DFT results

Crystal & Case & Method & Remark & Result \\
\hline
bare Co(0001) & surface Co atom (bonded to 9 Co, and to S of the adsorbate; 0.1 Å above the adsorbate-free surface's top heavy atom; one of 3 alike) beside reacted SOCl2 (split into S (on Co), O (on Co) and 2 × Cl (on Co)), coverage 1.19 per nm² & r²SCAN ΔSCF on r²SCAN+rVV10 geometries & other products may be lower; about the mean of a spin-split line & Co 2p3/2 core-level shift with respect to the substrate line -0.13 eV; Co 2p3/2 initial-state shift vs. the substrate line -0.09 eV; ΔBE_final(Co 2p3/2) vs. substrate peak -0.04 eV \\
clean (110) surface of tungsten & Co atom (in C11H10Co2O5; bonded to 5 C and Co, and to W of the surface) of the adsorbed product of the step CCTBA → CO* + C11H10Co2O5* (CCTBA dissociates at its Co-C bond), surface coverage 0.88 nm⁻² & RPBE ΔSCF on r²SCAN+rVV10 geometries & not checked against measurements; the product may have lower forms; less sure for a transition metal in a compound & core-level Co 2p3/2 binding-energy shift (relative to Co bonded to 5 C and Co in gaseous CCTBA, after adding the adsorbate-free surface's work function) -2.70 eV \\